{"compound": "AgPtCd2", "space_group": "#123", "method": "PBEsol", "min. optical phonon freq. at Γ (imag. as negative) [cm^-1]": -37.65}
{"compound": "Cd2ZnO3", "space_group": "Cc", "system": "at 2.5 GPa", "method": "r2SCAN", "min. optical phonon freq. at Γ (imag. as negative) [cm^-1]": 45.68}
{"compound": "Au8La2SrBa", "space_group": "#71", "method": "PET-MAD-S 1.6 (machine-learned potential)", "min. optical phonon freq. at Γ (imag. as negative) [cm^-1]": 31.57}
{"compound": "Hf2Mo", "space_group": "Cmcm", "system": "+2% uniaxial strain along [010]", "method": "HSE06", "min. optical phonon freq. at Γ (imag. as negative) [cm^-1]": 73.14}
{"compound": "HgMg2STe2", "space_group": "#44", "method": "PBEsol", "min. optical phonon freq. at Γ (imag. as negative) [cm^-1]": 23.99}
{"compound": "Al3InN4", "space_group": "#160", "method": "PBEsol", "min. optical phonon freq. at Γ (imag. as negative) [cm^-1]": 89.57}
{"compound": "AlNb2SiGe", "space_group": "#44", "method": "r2SCAN", "min. optical phonon freq. at Γ (imag. as negative) [cm^-1]": 92.90}
{"compound": "NiIrZrMg", "space_group": "#216", "method": "PET-OMat-S (machine-learned potential)", "min. optical phonon freq. at Γ (imag. as negative) [cm^-1]": 127.1}
{"compound": "ZrSe2Cl2", "space_group": "P-1", "method": "r2SCAN+D3(BJ)", "min. optical phonon freq. at Γ (imag. as negative) [cm^-1]": 65.09}
{"compound": "indium sulphide (In2S3)", "space_group": "#167", "system": "+4.5% shear, axes [0001] and [1-100]", "method": "PBEsol", "min. optical phonon freq. at Γ (imag. as negative) [cm^-1]": 60.49}
{"compound": "Si4S7O", "space_group": "P1", "method": "MACE-MPA-0 (machine-learned potential)", "min. optical phonon freq. at Γ (imag. as negative) [cm^-1]": 38.64}
{"compound": "In5N4Sb", "space_group": "#160", "method": "PBEsol", "min. optical phonon freq. at Γ (imag. as negative) [cm^-1]": 19.99}